Computed values

bare W(110) vs. a-SiO2 (4.1 OH/nm²), initial uptake of methoxo(methyl)bis(methylcyclopentadienyl)hafnium after the inhibitor acetic acid (100 Pa; a layer with a one-molecule gap in each cell wherever it stays), partial pressure of the precursor: 10 Pa by transition-state theory on rev-vdW-DF2//r²SCAN+rVV10 (no better than guessing on published processes) (remark: this method missed its lab check on sticking probabilities; first steps on ideal surfaces, not a film's selectivity; one patch of a glass that a learned potential made; the reference surface relaxed to a lower form; the slab has a lower form; this approach missed its lab check on selectivity; uptake on W(110) is rough) => log10 of the uptake rate on W(110) over that on SiO2 (150 °C) -24.2